First-principles data

r2SCAN gives Ge16Hf6ScTa (P1) a total magnetic moment per atom of 0.00 Bohr magnetons per atom.